Computed values

crystal  method  remark  result
Re3Nb on amorphous HfSiO4  r²SCAN  a learned potential made the glass  work function of the parted electrode 3.734 eV; unrelaxed work of separation 1.966 J/m²
a-Al$_{2}$O$_{3}$/crystalline Ru$_{3}$Zr interface, with 7 interfacial O atoms per nm²  r²SCAN  a learned potential made the glass  work function of the parted electrode 4.167 eV; unrelaxed work of separation 2.987 J/m²
a-Al$_{2}$O$_{3}$/largely disordered Ti$_{3}$Sc interface, with 2 interfacial O atoms per nm²  r²SCAN  a learned potential made the glass  work function of the parted electrode 3.334 eV; unrelaxed work of separation 4.157 J/m²
a-Al$_{2}$O$_{3}$/crystalline W$_{3}$YC$_{4}$ interface, with 4.5 interfacial O atoms per nm²  r²SCAN  a learned potential made the glass  work function of the parted electrode 3.935 eV
a-HfO$_{2}$/largely disordered CaNb interface  r²SCAN  a learned potential made the glass  work function of the parted electrode 2.829 eV; unrelaxed work of separation 3.491 J/m²
a-HfO$_{2}$/crystalline Ru$_{3}$Ir interface, with 4.5 interfacial O atoms per nm²  r²SCAN  a learned potential made the glass  work function of the parted electrode 5.904 eV; unrelaxed work of separation 1.900 J/m²
crystalline RuTc on amorphous ZrO2 with 2 O/nm² between them  r²SCAN  a learned potential made the glass  work function of the parted electrode 5.109 eV; unrelaxed work of separation 1.639 J/m²
a-Al$_{2}$O$_{3}$/largely disordered BeHf interface  r²SCAN  a learned potential made the glass  work function of the parted electrode 3.537 eV; unrelaxed work of separation 4.110 J/m²